Computed values

Calculations on the Cl impurity in the coherent twin boundary (Σ3 [1-10](111) symmetric tilt) of FCC Cu (dopant on Cu site, 1.51 dopant atoms/nm²) with r²SCAN (remark: the solute's site lies off the boundary plane) yield a minimum Cl-Cu distance of 2.57 Å, a chlorine solute charge by Bader partitioning of -0.60 e and a solute-induced expansion normal to the boundary (relative to the clean boundary) of 0.08 Å.